Relaxed structures from a DFT study of the Al vacancy at the As core of the 30° Shockley partial in AlAs (F-43m)

They can include metastable forms and reference structures, such as a clean host or a free molecule. Learned potentials proposed many of the starting structures, and made any amorphous part.

The defect in the dipole's cell (Al287As288, charge -2, net moment 1 μB), relaxed in r2SCAN:
575
Lattice="21.4726 -19.6914 0.9582 20.3661 19.6914 -0.876 0 0 16.0645" pbc="T T T"
As 12.512 9.421 -0.373
Al 14.848 10.231 -0.25
Al 28.768 10.244 -0.315
As 17.213 6.142 -0.204
As 24.185 6.13 -0.174
Al 19.536 6.95 -0.171
Al 26.497 6.947 -0.231
As 19.512 9.407 -0.184
As 26.465 9.4 -0.234
Al 21.833 10.221 -0.179
As 14.879 12.696 -0.225
Al 24.151 13.491 -0.171
Al 17.27 3.685 -0.137
Al 24.252 3.674 -0.118
As 21.834 12.675 -0.142
Al 17.214 13.512 -0.148
As 24.172 15.937 -0.092
As 17.284 15.972 -0.058
Al 15.2 0.419 0.036
Al 22.056 0.399 0.027
Al 19.623 16.807 -0.032
As 12.953 -0.441 0.119
Al 26.904 -2.862 0.224
Al 12.981 -2.902 0.26
As 29.341 -6.95 0.385
As 31.693 -3.594 0.372
Al 10.734 -6.288 0.454
Al 31.67 -6.08 0.476
As 10.754 -3.883 0.452
As 8.396 -7.012 0.592
Al 6.12 -2.946 0.679
Al 34.05 -2.817 0.83
As 6.278 -0.528 0.794
As 41.296 -0.423 1.083
Al 4.06 0.415 1.054
Al 38.998 0.41 1.139
As 34.216 -0.373 1.23
As 4.306 2.867 1.249
Al 6.713 3.588 1.442
As 6.676 6.095 1.403
As 9.342 -0.521 1.536
Al 34.55 3.75 1.478
As 34.588 6.2 1.511
As 32.241 3.021 1.636
Al 9 6.932 1.571
Al 11.345 10.27 1.612
As 11.403 2.837 1.695
As 13.701 6.14 1.712
Al 29.955 7.01 1.657
As 29.938 9.453 1.673
Al 13.721 3.671 1.787
Al 27.722 3.683 1.829
As 20.704 6.132 1.844
As 27.663 6.142 1.771
Al 23.022 6.948 1.834
Al 16.028 6.952 1.791
As 16.022 9.415 1.769
As 22.993 9.403 1.825
Al 18.349 10.23 1.823
Al 25.308 10.223 1.784
As 25.302 12.672 1.819
As 30.08 -0.427 1.919
As 18.448 2.862 1.892
As 25.418 2.858 1.894
Al 20.766 3.675 1.904
As 18.368 12.69 1.861
Al 20.693 13.512 1.878
As 23.248 -0.422 2.037
Al 11.592 0.387 1.99
Al 18.586 0.409 2.05
Al 25.555 0.402 2.004
As 20.752 15.97 1.966
Al 23.081 16.808 1.953
As 16.284 -0.41 2.093
As 18.775 -16.816 2.214
Al 21.1 -15.997 2.186
As 21.073 -3.692 2.176
Al 16.414 -2.867 2.199
Al 23.391 -2.877 2.182
As 21.156 -13.532 2.256
Al 16.532 -12.689 2.31
Al 23.488 -12.724 2.275
As 23.498 -10.255 2.29
As 16.532 -10.233 2.329
Al 18.847 -9.422 2.287
Al 25.827 -9.438 2.335
As 18.819 -6.963 2.263
As 25.812 -6.972 2.299
Al 14.168 -6.151 2.338
Al 21.137 -6.151 2.25
As 14.117 -3.694 2.288
As 28.096 -3.687 2.272
Al 9.494 -2.888 2.318
Al 30.42 -2.829 2.308
Al 32.215 0.668 2.303
Al 28.14 -6.147 2.369
As 30.498 -10.273 2.472
Al 11.891 -9.441 2.459
As 11.871 -6.996 2.484
As 32.841 -6.939 2.515
Al 7.237 -6.17 2.613
Al 35.186 -6.154 2.731
As 7.226 -3.738 2.69
As 35.245 -3.693 2.819
Al 37.602 -2.883 2.915
As 2.883 -0.429 3.02
Al 0.597 0.412 3.044
As 37.826 -0.428 3.121
Al 35.525 0.375 3.219
As 7.866 2.652 3.386
As 35.672 2.858 3.446
Al 33.434 7 3.539
Al 10.074 3.627 3.616
As 10.203 6.116 3.601
As 12.522 9.438 3.644
Al 31.145 3.824 3.676
As 31.104 6.257 3.661
Al 12.512 6.961 3.697
Al 28.778 10.255 3.695
As 14.924 2.862 3.831
As 28.888 2.86 3.825
As 17.206 6.132 3.813
As 24.191 6.134 3.839
Al 19.53 6.947 3.846
Al 26.502 6.96 3.783
As 19.514 9.406 3.832
As 26.472 9.413 3.781
Al 14.852 10.245 3.766
Al 21.835 10.228 3.837
As 14.874 12.71 3.794
Al 24.167 13.522 3.842
As 21.943 2.857 3.92
Al 17.254 3.671 3.881
Al 24.251 3.677 3.895
As 21.848 12.686 3.874
Al 17.208 13.518 3.87
As 24.226 15.972 3.929
As 19.783 -0.419 4.048
As 26.685 -0.421 4.045
Al 15.014 0.41 4.047
Al 22.082 0.402 4.033
Al 28.991 0.382 3.964
As 17.266 15.977 3.967
Al 19.601 16.808 3.985
As 12.667 -0.413 4.127
As 22.249 -16.815 4.185
Al 17.613 -15.996 4.235
Al 24.603 -16.017 4.217
As 17.596 -3.694 4.201
As 24.572 -3.697 4.213
Al 19.902 -2.875 4.174
Al 26.895 -2.868 4.247
As 17.676 -13.529 4.302
As 24.649 -13.541 4.281
Al 19.995 -12.711 4.269
Al 26.989 -12.723 4.344
As 20.005 -10.246 4.292
Al 15.374 -9.423 4.347
Al 22.329 -9.433 4.292
As 15.347 -6.97 4.329
As 22.307 -6.97 4.267
Al 24.632 -6.157 4.293
Al 17.655 -6.149 4.272
Al 12.909 -2.861 4.272
As 13.069 -10.25 4.434
As 27.001 -10.247 4.354
As 29.346 -6.941 4.401
As 10.595 -3.62 4.432
As 31.708 -3.583 4.384
Al 29.334 -9.422 4.456
Al 10.668 -6.107 4.461
Al 31.676 -6.073 4.49
As 8.389 -6.991 4.6
Al 6.15 -2.754 4.741
As 6.472 -0.34 4.672
Al 34.089 -2.846 4.833
Al 32.284 0.667 4.892
Al 4.191 0.374 5.007
As 41.228 -0.42 5.101
Al 38.935 0.413 5.17
As 4.313 2.864 5.249
Al 6.696 3.689 5.235
As 34.425 -0.438 5.263
As 6.667 6.163 5.412
Al 34.574 3.754 5.477
As 34.598 6.202 5.527
Al 9.004 6.949 5.565
Al 11.347 10.277 5.627
As 11.38 2.811 5.694
As 32.284 2.998 5.654
As 13.693 6.127 5.731
Al 29.951 7.019 5.685
As 29.936 9.46 5.69
Al 13.71 3.655 5.811
Al 27.713 3.687 5.818
As 27.659 6.146 5.783
Al 16.023 6.945 5.808
Al 23.023 6.946 5.847
As 16.019 9.41 5.783
As 22.992 9.402 5.84
Al 18.347 10.226 5.837
Al 25.307 10.219 5.799
As 25.295 12.668 5.836
As 18.454 2.861 5.902
As 25.41 2.859 5.907
Al 20.77 3.674 5.917
As 20.706 6.131 5.859
As 18.368 12.687 5.873
Al 20.693 13.513 5.888
Al 23.068 16.82 5.939
As 16.292 -0.417 6.024
As 30.275 -0.361 5.962
Al 18.593 0.406 6.024
Al 25.524 0.402 6.034
As 20.746 15.971 5.974
As 23.226 -0.425 6.063
As 18.756 -16.814 6.231
Al 21.084 -15.992 6.195
As 21.071 -3.694 6.197
Al 16.415 -2.871 6.191
Al 23.387 -2.879 6.201
Al 11.603 0.403 6.231
As 21.151 -13.527 6.27
Al 16.539 -12.687 6.323
Al 23.482 -12.712 6.281
As 16.535 -10.231 6.348
As 23.498 -10.245 6.304
Al 18.85 -9.422 6.304
Al 25.829 -9.428 6.35
As 18.819 -6.964 6.283
As 25.821 -6.961 6.316
Al 14.172 -6.16 6.333
Al 21.136 -6.152 6.268
As 14.118 -3.705 6.252
As 28.122 -3.664 6.285
Al 30.451 -2.792 6.321
Al 11.89 -9.442 6.435
As 11.87 -6.995 6.413
Al 28.151 -6.13 6.385
As 30.5 -10.26 6.49
As 32.839 -6.934 6.534
Al 7.232 -6.193 6.627
Al 9.517 -2.985 6.59
As 7.216 -3.757 6.698
Al 35.182 -6.151 6.758
As 35.231 -3.689 6.862
Al 37.585 -2.874 6.943
As 2.853 -0.409 6.947
Al 7.272 0.409 6.86
Al 0.576 0.422 7.021
As 9.488 -0.585 7.226
As 37.775 -0.415 7.18
Al 35.475 0.436 7.307
As 7.767 2.837 7.323
As 35.67 2.895 7.475
Al 33.43 7.005 7.549
Al 10.137 3.591 7.631
As 10.168 6.085 7.612
Al 31.125 3.758 7.667
As 31.115 6.208 7.665
Al 12.496 6.94 7.71
As 12.511 9.421 7.659
Al 28.769 10.241 7.711
As 14.959 2.863 7.841
As 28.855 2.884 7.831
As 17.215 6.143 7.828
Al 26.498 6.947 7.801
As 19.514 9.41 7.848
As 26.466 9.401 7.797
Al 14.847 10.231 7.78
As 14.877 12.696 7.808
Al 29.026 0.434 7.915
As 21.941 2.854 7.938
Al 17.274 3.686 7.893
Al 24.252 3.674 7.913
As 24.185 6.13 7.857
Al 19.538 6.952 7.861
Al 21.835 10.227 7.852
As 21.837 12.683 7.89
Al 17.211 13.512 7.883
Al 24.153 13.507 7.855
As 24.173 15.96 7.935
As 26.723 -0.411 8.033
Al 15.212 0.417 8.05
As 17.276 15.972 7.976
Al 19.611 16.809 7.998
As 12.967 -0.455 8.113
As 19.746 -0.417 8.065
Al 22.055 0.398 8.054
As 22.241 -16.807 8.192
Al 24.59 -15.994 8.186
As 17.579 -3.689 8.213
As 24.58 -3.691 8.227
Al 19.889 -2.872 8.189
Al 17.617 -15.988 8.258
As 17.677 -13.523 8.321
As 24.638 -13.526 8.291
Al 19.996 -12.707 8.286
As 20.008 -10.244 8.309
Al 22.331 -9.43 8.309
As 15.334 -6.965 8.343
As 22.311 -6.968 8.283
Al 24.635 -6.151 8.309
Al 17.646 -6.147 8.286
Al 12.998 -2.915 8.284
Al 26.904 -2.861 8.257
Al 26.974 -12.711 8.358
As 13.05 -10.232 8.442
As 26.997 -10.239 8.376
Al 15.365 -9.422 8.361
As 29.342 -6.942 8.421
As 31.694 -3.59 8.406
Al 29.331 -9.421 8.473
Al 10.739 -6.298 8.473
Al 31.672 -6.076 8.509
As 10.765 -3.889 8.457
As 8.398 -7.013 8.609
Al 6.108 -2.886 8.725
Al 34.052 -2.815 8.864
As 6.15 -0.421 8.875
Al 3.911 0.432 9.01
As 41.272 -0.42 9.114
Al 38.981 0.412 9.174
As 34.221 -0.372 9.266
As 4.24 2.882 9.261
Al 6.61 3.674 9.313
As 6.655 6.144 9.424
Al 34.551 3.751 9.511
As 34.589 6.201 9.542
Al 8.999 6.931 9.589
Al 11.344 10.267 9.644
As 11.434 2.821 9.696
As 32.242 3.021 9.669
As 13.703 6.14 9.742
Al 29.957 7.004 9.685
As 29.941 9.446 9.697
As 9.583 -0.611 9.759
Al 13.752 3.676 9.815
As 27.663 6.14 9.801
Al 16.032 6.953 9.823
As 16.021 9.416 9.801
Al 25.309 10.22 9.814
As 25.301 12.673 9.846
As 18.454 2.862 9.922
As 25.417 2.857 9.926
Al 20.77 3.676 9.935
Al 27.722 3.68 9.86
As 20.706 6.133 9.876
Al 23.023 6.948 9.865
As 22.993 9.404 9.856
Al 18.349 10.23 9.855
As 18.366 12.69 9.892
Al 20.691 13.512 9.908
As 30.081 -0.426 9.952
Al 25.553 0.401 10.035
As 20.743 15.97 9.997
Al 23.067 16.805 9.973
As 16.298 -0.415 10.11
As 23.245 -0.422 10.067
Al 11.773 0.402 10.052
Al 18.598 0.408 10.075
As 18.766 -16.814 10.247
Al 21.088 -15.989 10.211
As 21.071 -3.692 10.207
Al 16.429 -2.871 10.225
Al 23.389 -2.877 10.214
As 21.149 -13.525 10.289
Al 16.533 -12.689 10.342
Al 23.478 -12.713 10.301
As 23.494 -10.247 10.324
Al 18.847 -9.422 10.319
As 18.818 -6.963 10.295
As 25.81 -6.966 10.336
Al 21.136 -6.151 10.282
As 14.135 -3.708 10.309
As 28.096 -3.685 10.306
Al 30.42 -2.828 10.342
Al 32.218 0.668 10.337
As 16.532 -10.233 10.36
Al 25.822 -9.429 10.372
Al 14.179 -6.165 10.364
Al 28.139 -6.144 10.404
Al 9.559 -3.013 10.39
As 30.495 -10.275 10.506
Al 11.897 -9.456 10.482
As 11.883 -7.013 10.498
As 32.84 -6.942 10.549
Al 7.244 -6.203 10.633
As 7.252 -3.758 10.684
Al 35.185 -6.156 10.764
Al 7.494 0.416 10.75
As 35.243 -3.694 10.854
Al 37.6 -2.883 10.951
As 2.838 -0.425 11.034
Al 0.556 0.417 11.081
As 37.828 -0.428 11.165
Al 35.527 0.375 11.259
As 7.82 2.822 11.323
As 35.672 2.859 11.481
Al 10.188 3.584 11.647
As 10.18 6.076 11.628
Al 33.435 6.998 11.571
Al 31.145 3.824 11.709
As 31.104 6.257 11.693
Al 12.506 6.938 11.729
As 12.512 9.419 11.676
Al 28.783 10.236 11.721
As 17.209 6.135 11.845
Al 26.502 6.955 11.813
As 26.472 9.409 11.81
Al 14.846 10.235 11.798
As 14.871 12.702 11.827
As 14.941 2.859 11.863
As 28.888 2.86 11.858
Al 17.268 3.675 11.913
Al 24.251 3.676 11.927
As 24.19 6.132 11.871
Al 19.534 6.949 11.878
As 19.515 9.408 11.864
Al 21.837 10.228 11.869
As 21.849 12.687 11.904
Al 17.206 13.514 11.904
Al 24.169 13.51 11.873
As 24.222 15.97 11.949
Al 28.989 0.383 11.996
As 21.943 2.856 11.952
As 17.266 15.974 12.001
Al 19.602 16.807 12.021
As 19.782 -0.419 12.082
As 26.683 -0.42 12.078
Al 15.082 0.408 12.088
Al 22.082 0.401 12.065
As 22.23 -16.811 12.216
Al 24.57 -15.992 12.234
As 17.598 -3.694 12.236
As 24.569 -3.696 12.247
Al 19.904 -2.874 12.207
As 12.761 -0.434 12.174
Al 17.612 -15.995 12.271
As 17.674 -13.528 12.337
As 24.634 -13.527 12.316
Al 19.993 -12.71 12.306
As 20.003 -10.245 12.327
Al 22.327 -9.433 12.329
As 22.304 -6.97 12.302
Al 17.656 -6.15 12.305
Al 24.629 -6.155 12.33
Al 12.955 -2.888 12.305
Al 26.892 -2.868 12.281
Al 26.972 -12.72 12.384
As 26.998 -10.247 12.391
Al 15.374 -9.425 12.38
As 15.348 -6.971 12.364
As 29.345 -6.945 12.435
As 31.707 -3.585 12.417
As 13.068 -10.252 12.467
Al 29.333 -9.426 12.491
Al 10.696 -6.166 12.491
Al 31.675 -6.076 12.523
As 10.656 -3.691 12.475
As 8.4 -7.012 12.62
Al 6.181 -2.898 12.742
As 6.428 -0.436 12.814
Al 34.087 -2.848 12.867
Al 32.284 0.667 12.927
Al 4.106 0.403 13.001
As 41.241 -0.422 13.158
Al 38.942 0.412 13.217
As 34.423 -0.439 13.3
As 4.28 2.863 13.269
Al 6.639 3.654 13.354
As 6.669 6.129 13.433
Al 34.573 3.756 13.513
As 34.596 6.204 13.563
Al 9.008 6.927 13.609
As 11.399 2.794 13.741
As 32.283 3 13.688
Al 29.95 7.018 13.719
As 29.935 9.459 13.726
Al 11.344 10.267 13.66
Al 13.73 3.655 13.843
As 13.693 6.125 13.764
As 27.658 6.145 13.816
Al 16.024 6.946 13.839
As 16.019 9.41 13.815
Al 25.306 10.211 13.831
As 18.456 2.861 13.939
As 25.409 2.859 13.94
Al 27.713 3.686 13.85
As 20.706 6.131 13.891
Al 23.023 6.944 13.88
As 22.991 9.398 13.872
Al 18.348 10.227 13.869
As 18.371 12.688 13.904
As 25.295 12.659 13.868
Al 20.697 13.513 13.922
As 30.273 -0.362 13.994
Al 20.772 3.674 13.951
As 20.76 15.973 14.004
Al 23.089 16.813 13.983
As 16.307 -0.417 14.083
As 23.224 -0.424 14.098
Al 18.604 0.407 14.067
Al 25.522 0.402 14.067
Al 21.086 -15.993 14.24
As 21.069 -3.693 14.233
Al 16.423 -2.872 14.232
Al 23.385 -2.878 14.235
Al 11.671 0.38 14.245
As 18.759 -16.815 14.267
As 21.149 -13.529 14.308
Al 23.48 -12.715 14.329
As 23.497 -10.248 14.342
Al 18.847 -9.421 14.34
As 18.817 -6.962 14.319
Al 21.134 -6.151 14.303
As 14.128 -3.708 14.305
As 28.12 -3.666 14.317
Al 16.538 -12.686 14.36
As 16.532 -10.23 14.384
Al 25.829 -9.435 14.392
As 25.82 -6.966 14.351
Al 14.176 -6.163 14.372
Al 28.149 -6.133 14.418
Al 30.45 -2.793 14.353
As 30.497 -10.279 14.52
Al 11.892 -9.45 14.475
As 11.877 -7.007 14.465
As 32.837 -6.942 14.565
Al 9.55 -3.048 14.597
Al 7.244 -6.239 14.654
As 7.246 -3.811 14.718
Al 35.181 -6.155 14.791
As 35.231 -3.693 14.894
Al 7.415 0.405 14.942
Al 37.587 -2.877 14.978
As 2.942 -0.418 15.02
As 9.584 -0.654 15.113
Al 0.628 0.411 15.07
As 37.776 -0.418 15.218
Al 35.476 0.436 15.342
As 7.786 2.827 15.382
As 35.672 2.895 15.509
Al 33.428 7.008 15.587
Al 10.159 3.589 15.689
Al 31.123 3.76 15.7
As 10.171 6.082 15.651
As 31.113 6.211 15.7
Al 12.497 6.94 15.748
Al 29.024 0.435 15.947
As 14.953 2.865 15.882
As 28.854 2.885 15.864
As 21.94 2.855 15.972
As 19.747 -0.416 16.108
As 26.722 -0.411 16.065
As 22.259 -16.816 16.229
Al 19.889 -2.871 16.226
Al 17.619 -15.989 16.295
Al 24.61 -16.015 16.267
As 24.649 -13.544 16.329
Al 19.996 -12.709 16.324
As 20.008 -10.245 16.343
Al 22.331 -9.432 16.346
As 22.311 -6.969 16.316
Al 24.635 -6.152 16.342
Al 17.644 -6.145 16.324
As 17.578 -3.687 16.256
As 24.58 -3.692 16.259
As 17.677 -13.524 16.355
Al 26.992 -12.748 16.414
As 27.003 -10.266 16.407
Al 15.362 -9.419 16.399
As 15.331 -6.962 16.385
As 13.048 -10.229 16.486
Al 29.332 -9.431 16.506
